DFT results

[r²SCAN, on the structure from HSE06] NaLa(CO3)2 (Pmc21): optical relative permittivity at the r²SCAN level = 2.89